Simulation summary

crystal  space group  functional  result
ScGa2MoO6  C2/c, no. 15  r2SCAN+U shifted to the HSE06 gap  photon energy at which the direct absorption coefficient reaches 1 μm⁻¹ 3.43 eV; computed excess of the optical onset over the energy gap 0.66 eV; photon energy at which the direct absorption coefficient reaches 10 μm⁻¹ 4.62 eV; direct contribution to the absorption coefficient at 589 nm 0.00 per μm; theoretical maximum power conversion efficiency of a 0.5 μm thick solar cell from direct absorption 1.9 %
Na2PtTeO6  P-31c  r²SCAN  m_h (∥ ab) 9.6 m_e; hole mass parallel to the c-axis 34 m_e
Pd5Au6Zn  Immm, no. 71  r²SCAN  density of states at the Fermi energy 0.31 per eV per atom
RbPbYCl6  P-31c, no. 163  HSE06  computed smallest direct gap 5.74 eV; computed fundamental gap including spin–orbit effects 4.76 eV; computed direct gap E_g,dir with spin-orbit coupling included 4.76 eV
Fr4Pa3O10  I4/mmm, no. 139  r²SCAN  Pa 6d orbital occupancy per atom 1.7; band center ε_6d − E_F of occupied Pa states -2.71 eV; Pa 5f orbital occupancy per atom 1.5; band center ε_5f − E_F of occupied Pa states -1.37 eV; O 2p orbital occupancy per atom 4.7; band center ε_2p − E_F of occupied O states -1.47 eV
Zr5Bi3P  P63/mcm  r²SCAN  bulk resistivity times mean free path along the axis where the product is largest 30.9 ×10⁻¹⁶ Ω m²
LaPdCuP2  I-4m2, no. 119  r²SCAN  La 5d orbital occupancy per atom 2.2; band center ε_5d − E_F of occupied La states -3.80 eV; La 4f orbital occupancy per atom 0.2; band center ε_4f − E_F of occupied La states -2.36 eV; Pd 4d orbital occupancy per atom 9.2; band center ε_4d − E_F of occupied Pd states -4.15 eV
NaYb(BH4)4  C2/c, no. 15  r²SCAN  heat of formation -0.3 eV atom⁻¹
La3RhCu  P21/c, no. 14  r²SCAN  La 5d orbital occupancy per atom 2.2; band center ε_5d − E_F of occupied La states -1.69 eV; La 4f orbital occupancy per atom 0.2; band center ε_4f − E_F of occupied La states -1.76 eV; Rh 4d orbital occupancy per atom 8.3; band center ε_4d − E_F of occupied Rh states -2.66 eV
ReBr4 (rhenium tetrabromide)  C2/m, no. 12  r2SCAN+rVV10  m_e* 3.20 m_e
Mn2Au6In  C2/m  r²SCAN  Mn 3d orbital occupancy per atom 5.5; band center ε_3d − E_F of occupied Mn states -3.34 eV; Au 5d orbital occupancy per atom 9.7; band center ε_5d − E_F of occupied Au states -4.75 eV; In 5s orbital occupancy per atom 1.3; band center ε_5s − E_F of occupied In states -6.32 eV
Na4SrCl6  Cmcm, no. 63  r²SCAN  hull distance 15 meV/atom; energy of cohesion 3.55 eV atom⁻¹; D_calc 2.50 g/cm3
V2I3Br  C2/m, no. 12  r2SCAN+U+rVV10  V 3d orbital occupancy per atom 3.7; barycentre of the filled part of the V 3d band referenced to the valence band edge E_v -0.84 eV; I 5p orbital occupancy per atom 5.4; barycentre of the filled part of the I 5p band referenced to the valence band edge E_v -2.53 eV; Br 4p orbital occupancy per atom 5.5; barycentre of the filled part of the Br 4p band referenced to the valence band edge E_v -3.29 eV
Cs2RbVOF5  I4mm, no. 107  r2SCAN+U  EFG V_zz (O) -2.47 ×10²¹ V/m²; EFG asymmetry (O) 0.00; absolute value of the nuclear quadrupole coupling constant of oxygen 1.53 MHz; maximum oxygen nuclear quadrupole resonance (NQR) frequency 0.458 MHz
Cs2RbZrCl6  R-3m, no. 166  r2SCAN+rVV10  heat of formation -2.2 eV atom⁻¹
C11H11N3O7  P-1, no. 2  r2SCAN+rVV10  nearest-neighbour H–N distance 1.01 angstrom; nearest-neighbour H–O distance 1.01 angstrom; nearest-neighbour C–H distance 1.08 angstrom; nearest-neighbour C–O distance 1.23 angstrom; nearest-neighbour C–N distance 1.33 angstrom; NN C–C separation 1.34 angstrom